When the (100) Sr$_2$CdAs$_2$ surface (space group Cmc2$_1$, no. 36) (8.8 Å thick) is calculated with HLE16, the electron affinity is 3.2 eV. We ran WC on the (010) CuAlSeTe surface (space group Cc, no. 9) (12.2 Å thick) and found that its electron affinity is 3.7 eV. When an ultrathin sheet of BiSb$_2$GaSe$_6$ (space group Cm, no. 8) (3-layer stack) is calculated with HSE06 (remark: doubtful), the electron affinity is 5.0 eV. We ran vdW-DF2 on a (001) surface slab of RbAgS$_3$ (about 10 Å thick, orientation given in the ordered crystal's axes, with oxygen in place of the outermost sulfur) and found that its electron affinity is 3.4 eV. We ran HSE03 on an ultrathin sheet of ordered SnS$_{1.5}$Te$_{0.5}$ (space group C2/m, no. 12) (2-layer stack) and found that its electron affinity is 5.2 eV. We ran TASK on an ultrathin sheet of SnS$_2$ (space group R-3m, no. 166) (2-layer stack) and found that its electron affinity is 4.9 eV. In the lab, SnS2 (P-3m1) shows an electron affinity of 4.16 eV (single crystal, 300 K, slight surface contamination, possible band bending, XPS and IPES). When a sheet of HgTeSe2 (space group C2/m) (3 layers) is calculated with LDA, the electron affinity is 4.6 eV. When the (010) Yb$_2$OS$_2$ surface (space group P2$_1$/c, no. 14) (6.7 Å thick) is calculated with HSE06 (remark: 4f levels left out), the electron affinity is 3.3 eV. We ran HSE06+D3 on an ultrathin sheet of CaMgSbI (space group R-3m, no. 166) (2-layer stack) and found that its electron affinity is 3.5 eV. We ran PBEsol on the (11-20) BeCd$_3$S$_2$Te$_2$ surface (space group R3m, no. 160) (8.4 Å thick) and found that its electron affinity is 4.0 eV. When the (010) SrMgZn$_2$F$_8$ surface (space group Cmmm, no. 65) (7.0 Å thick) is calculated with HSEsol, the electron affinity is 2.7 eV. When Ag substituting for Cd in a sheet of CdI2 (1 in 16) is calculated with HSE06, the electron affinity is 6.3 eV. We ran HSE06 on the (100) Li$_3$ClI$_2$ surface (space group Imm2, no. 44) (6.4 Å thick) and found that its electron affinity is 1.6 eV. We ran PBEsol+D3(BJ) on a sheet of At (space group Cmce) (4 layers) and found that its electron affinity is 5.1 eV. When the (010) ordered NaCl$_{0.8}$Br$_{0.2}$ surface (space group C2/m, no. 12) (6.0 Å thick) is calculated with PBEsol+D3(BJ), the electron affinity is 2.1 eV. We ran HSEsol on a (010) surface slab of BeZnS$_2$ (~7 Å thick ({110} of the parent cubic lattice), outermost S replaced by Se) and found that its electron affinity is 3.0 eV. When the (001) TlPO$_3$ surface (space group P2$_1$/c, no. 14) (6.0 Å thick) is calculated with HSE06, the electron affinity is 2.3 eV. When the (010) surface of CaYCuTe3 (space group P21/m) (8.4 Å film) is calculated with BLYP, the electron affinity is 3.1 eV. We ran rev-vdW-DF2 on a sheet of In2TeSe (space group P-3m1) (1 layer) (remark: doubtful) and found that its electron affinity is 4.4 eV. We ran GAM on the V$_{I}^{×}$ defect (next to 1 Ge and 2 Sr) in a sheet of SrGe$_2$I$_6$ (27-site supercell) (remark: doubtful) and found that its electron affinity is 3.8 eV. When the (010) Cs$_2$BaI$_4$ surface (space group C2/m, no. 12) (5.1 Å thick) is calculated with r²SCAN+D4, the electron affinity is 1.7 eV. When an ultrathin sheet of ordered In$_{0.25}$Ga$_{0.75}$Se$_{0.75}$S$_{0.25}$ (space group Pm, no. 6) (1L) is calculated with HSE06+D3 (remark: doubtful), the electron affinity is 3.7 eV. When a (100) surface slab of Na$_3$CrO$_4$ (~10 Å thick, indexed on the ordered crystal's axes) is calculated with HSE06 (remark: doubtful), the electron affinity is 4.1 eV. We ran HSE06 on a (001) surface slab of MgAs$_2$ (thickness ≈ 8 Å, Bi substituted for the outermost As) and found that its electron affinity is 3.1 eV.